monoclinic Lu2V3O8 (lutetium vanadium oxide) (C2/m) by DFT (PBEsol) => magnetic moment 0.38 μB/atom
Au2In3 (P63/mmc) by vdW-DF => density of states within about 0.2 eV of the Fermi level 0.367 states/eV per atom